Computed values

- Li (Im-3m), +2.4% uniaxial strain along [001]: r2SCAN meta-GGA density 0.548 g/cm³, mean distance to the nearest neighbour 3.012 Å, shortest distance from Li to its first shell of neighbours 3.012 Å, longest distance from Li to its first shell of neighbours 3.012 Å, mean transverse strain -1.201 % [measured: unstrained Li (bcc, Im-3m): density = 0.533 g/cm³ (293 K)]
- RuLaP (P6₃/mmc): r2SCAN meta-GGA density 7.265 g/cm³, mean distance to the nearest neighbour 2.627 Å, lattice constant a 4.058 Å, lattice constant c 8.685 Å, mean distance from the Ru site to its 3 nearest neighbours 2.343 Å